First-principles data

* the gas-phase dissociation GaCl3(NCMe) → GaCl3 + MeCN, NCMe: acetonitrile: r²SCAN-D4//ωB97X-D3(BJ) (remark: not checked against measurements) dissociation energy at 0 K 0.93 eV
* gas-phase dissociation MoCl3(NMe2) → MoCl2(NMe2) + Cl: ωB97M-V//ωB97X-D3(BJ) (remark: not checked against measurements) dissociation energy at 0 K 3.38 eV